Simulation summary

Calculations on the Al_Ti× defect in TiMoAlN (P3̄m1, trigonal) (32-site supercell) with HSE06 yield a mean density of states in a window of roughly ±0.4 eV centred on E_F of 0.443 states/eV per atom.